Formula  System  Method  Remark  Fermi level above EV at which the stable charge state changes between +1 and 0, for a hydrostatic volume change of -1.5% [eV]  Fermi level above EV at which the stable charge state changes between +1 and 0, for a hydrostatic volume change of +1.5% [eV]  (+1/0) charge transition level above the VBM at -2% biaxial strain in the (001) plane [eV]  (+1/0) charge transition level above the VBM at +2% biaxial strain in the (001) plane [eV]  (+1/0) charge transition level above the VBM at -1% strain under uniaxial stress along [100], most favorable defect orientation [eV]  (+1/0) charge transition level above the VBM at +1% strain under uniaxial stress along [100], most favorable defect orientation [eV]
4H-silicon carbide  carbon divacancy, in its lowest form at each charge  HSE06  its two charges lie on unlike sites or axes; not checked against measurements  1.752  1.728  2.035  1.278  1.668  1.625